PET-OMAD-S (machine-learned potential) gives Y3Zn2Ga in P4/mmm (remark: without LO-TO splitting) a top zone-centre optical mode of 159 cm^-1.